First-principles data

Q: What does vdW-DF2 give for SiH2(NHtBu)2 adsorbed on bare W(110) (coverage 0.67 per nm², intact)?
A: The shortest bond from adsorbate Si to surface W is 2.63 Å.